Simulation summary

- Li2AuP (lithium gold phosphide) (#194), (0001) surface, 15.6-Å-thick slab: GGA-PBEsol (remark: doubtful: it includes the strain energy of another functional's geometry) surface energy 0.45 J/m2
- fcc Al, (001) surface, 16.1-Å-thick slab: r²SCAN+D3(BJ) (remark: doubtful) density of states within about 0.2 eV of the Fermi level 0.426 states/eV per atom